Calculated properties

r2SCAN+U predicts that NaCoC2O6 (R-3) has a formation enthalpy of -1.58 eV/atom.
r2SCAN predicts that MnCoSrN2 (C2) has a formation enthalpy of -0.55 eV/atom.